When the (100) face of Cu4Ag2Ni [No. 107] (4.1-Å-thick slab) is calculated with DFT-HSE06 (remark: doubtful), the density of states within about 0.2 eV of the Fermi energy is 0.249 states/eV per atom and the spin polarization P close to the Fermi level is -0.27 %. We ran DFT-r2SCAN on the (111) surface of CrIr3 [Pm-3m] (4.4 Å film) and found that its density of states within about 0.2 eV of the Fermi energy is 1.149 states/eV per atom and its largest single-site spin moment (m_max) is 3.202 μ_B. We ran DFT-PBEsol on the (110) face of PtMo4Ta5 [No. 123] (6.8-Å-thick slab) (remark: doubtful) and found that its density of states within about 0.2 eV of the Fermi energy is 0.963 states/eV per atom. We ran DFT (LDA) on the (100) face of Al2Ni [No. 12] (12.8-Å-thick slab) (remark: doubtful) and found that its density of states within about 0.2 eV of the Fermi energy is 0.526 states/eV per atom. We ran mBEEF on CuPd2Ca2 [No. 71] and found that its density of states within about 0.2 eV of the Fermi energy is 0.308 states/eV per atom. When the (100) face of Mo10Ta [No. 12] (16.8-Å-thick slab) is calculated with vdW-DF-C09, the density of states within about 0.2 eV of the Fermi energy is 0.700 states/eV per atom. We ran DFT (LDA) on the (101) face of AlMn [No. 123] (8.5-Å-thick slab) and found that its density of states within about 0.2 eV of the Fermi energy is 0.773 states/eV per atom, its spin polarization P close to the Fermi level is -44.50 % and its largest single-site spin moment (m_max) is 3.080 μ_B. We ran DFT-PBEsol on the (010) surface of Sc2Mn2Ga2C [C2/m] (8.2 Å film) and found that its density of states within about 0.2 eV of the Fermi energy is 0.735 states/eV per atom, its spin polarization P close to the Fermi level is -3.53 % and its largest single-site spin moment (m_max) is 2.150 μ_B. When an ultrathin sheet of Al2Ni2Se5 [No. 164] (2 layers thick) is calculated with rVV10 (remark: not the ground state; doubtful), the density of states within about 0.2 eV of the Fermi energy is 0.462 states/eV per atom. We ran DFT-PBEsol on the (001) face of Co2Zr2Sc3 [No. 12] (22.3-Å-thick slab) and found that its density of states within about 0.2 eV of the Fermi energy is 1.244 states/eV per atom. When the (001) face of In2Ni2Sr [No. 12] (9.6-Å-thick slab) is calculated with HISS (remark: doubtful), the density of states within about 0.2 eV of the Fermi energy is 0.584 states/eV per atom. When an ultrathin sheet of VMo2Se5Te [No. 8] (2 layers thick) is calculated with BEEF-vdW, the density of states within about 0.2 eV of the Fermi energy is 0.258 states/eV per atom, the spin polarization P close to the Fermi level is -17.96 % and the largest single-site spin moment (m_max) is 0.673 μ_B. When the (100) face of CaBaSb [No. 129] (12.3-Å-thick slab) is calculated with DFT (LDA), the density of states within about 0.2 eV of the Fermi energy is 1.195 states/eV per atom. When the (010) surface of Ti2VSi2Ge [Cmmm] (8.6 Å film) is calculated with DFT-r2SCAN, the density of states within about 0.2 eV of the Fermi energy is 0.636 states/eV per atom. When the (010) face of PdHfSb [No. 62] (4.4-Å-thick slab) is calculated with DFT-PBEsol, the density of states within about 0.2 eV of the Fermi energy is 0.800 states/eV per atom. We ran DFT-PBEsol on the (100) face of GaCo4Mn3 [No. 139] (4.0-Å-thick slab) and found that its density of states within about 0.2 eV of the Fermi energy is 1.499 states/eV per atom, its spin polarization P close to the Fermi level is -25.48 % and its largest single-site spin moment (m_max) is 3.520 μ_B. We ran DFT-r2SCAN on V3Ru2Ga2 [R-3m] and found that its density of states within about 0.2 eV of the Fermi energy is 0.350 states/eV per atom. We ran r²SCAN+rVV10 on Al2Nb3ZrC2 [No. 156] and found that its density of states within about 0.2 eV of the Fermi energy is 0.382 states/eV per atom. When the (100) surface of FeCoSn4 [I422] (6.3 Å film) is calculated with DFT-PBEsol, the density of states within about 0.2 eV of the Fermi energy is 0.781 states/eV per atom, the spin polarization P close to the Fermi level is -48.22 % and the largest single-site spin moment (m_max) is 1.519 μ_B. We ran HSE12+SOC on NbTiSe [No. 129] and found that its density of states within about 0.2 eV of the Fermi energy is 0.382 states/eV per atom. We ran WC on SrCu2Sn [R-3m] and found that its density of states within about 0.2 eV of the Fermi energy is 0.301 states/eV per atom and its ⟨vF⟩ is 7.328 10⁵ m/s. We ran DFT-r2SCAN on PdK4As2 [No. 166] and found that its density of states within about 0.2 eV of the Fermi energy is 0.856 states/eV per atom. When the (10-10) face of TlYMg [No. 189] (19.4-Å-thick slab) is calculated with DFT-r2SCAN, the density of states within about 0.2 eV of the Fermi energy is 0.441 states/eV per atom. We ran HSE12s on the (100) surface of HfFe4Ge2 [P42/mnm] (6.9 Å film) (remark: doubtful: the cells may be in different spin or electronic states, so their differences needn't come from the stated change) and found that its density of states within about 0.2 eV of the Fermi energy is 0.214 states/eV per atom, its spin polarization P close to the Fermi level is 28.43 % and its largest single-site spin moment (m_max) is 3.343 μ_B.